* monoclinic CP$_{2}$Rb$_{2}$ [C2/m]: hybrid DFT (HSE06) theoretical direct band gap 2.441 eV
* Nb3WO8 [Pm-3m], +2.4% uniaxial strain along [111], other dimensions held: PBEsol+DMFT long-time d-shell moment in the paramagnet (maximum over sites) 1.466 μ_B, largest instantaneous d-shell magnetic moment 1.900 μ_B, effective mass enhancement 3.388
* Ca4Au [Pm-3m]: hybrid DFT (HSE06) theoretical E$_{g}$ 0.00 eV
* orthorhombic KLiO [Cmce], +2.25% [100]/[010] shear strain: GW (G0W0 from PBEsol) theoretical E$_{g}$ 4.60 eV